At the HSE level, GeSeSnTe (#11) (uniaxial strain ∥ [010]: +1%) (remark: doubtful: the step to a band edge, which was taken from another method's bands, may not hold here) shows a computed smallest direct gap of 0.864 eV.

At the PET-OMat-S (machine-learned potential) level, CdHgSeTe (#156) shows a lowest optical phonon at the zone centre (negative if imaginary) of 21.65 cm⁻¹.